First-principles data

Crystal & Case & Method & Bond-breaking O···H distance [angstrom] & Breaking-bond O-H MBO & Length of the developing copper–oxygen bond [angstrom] & Mayer bond order of the developing copper–oxygen bond & Length of the developing copper–hydrogen bond [angstrom] & Mayer bond order of the developing copper–hydrogen bond \\
\hline
transition state of the gas-phase oxidative addition Cu(hfac) + H2O → CuH(hfac)(OH) & singlet path; hfac: hexafluoroacetylacetonate & ωB97X-D3(BJ) & 1.75 & 0.20 & 1.77 & 0.94 & 1.42 & 0.72 \\